## B-doped Σ11 (332)[1-10] symmetric tilt grain boundary in bcc W, most stable interstitial site, solute coverage of 1 atom per 0.94 nm²
r²SCAN results
remark: this method missed its lab check
solute segregation energy, referenced to an interstitial site in bulk W (negative values favour segregation): -2.97 eV